Simulation summary

A strontium-for-zirconium substitution adjacent to a magnesium-for-zirconium substitution in baddeleyite (ZrO₂) was studied in PBE0 (remark: the host may rearrange around Mg_Zr–Sr_Zr(-2)), where its metastable (1-/2-) thermodynamic transition level above the valence band edge equals 1.49 eV. An oxygen-site vacancy adjacent to a carbon-for-oxygen substitution in m-HfO₂ was studied in HSE06, where its metastable (2+/1+) thermodynamic transition level above the valence band edge equals 2.41 eV, its metastable (2+/1+) thermodynamic transition level below the conduction band edge equals 3.28 eV, its metastable (1+/0) thermodynamic transition level above the valence band edge equals 2.29 eV and its metastable (1+/0) thermodynamic transition level below the conduction band edge equals 3.40 eV. Within HSE06, interstitial hydrogen adjacent to a hafnium-for-lanthanum substitution in A-La₂O₃ is found to have a metastable (1+/0) thermodynamic transition level above the valence band edge of 1.39 eV and a metastable (1+/0) thermodynamic transition level below the conduction band edge of 3.92 eV. An oxygen self-interstitial adjacent to a titanium-for-indium substitution in bixbyite In₂O₃ (Ia3̄) was studied in HSE06, where its metastable (1+/0) thermodynamic transition level above the valence band edge equals 2.58 eV, its metastable (1+/0) thermodynamic transition level below the conduction band edge equals 0.03 eV, its metastable (0/1-) thermodynamic transition level above the valence band edge equals 1.79 eV and its metastable (0/1-) thermodynamic transition level below the conduction band edge equals 0.81 eV.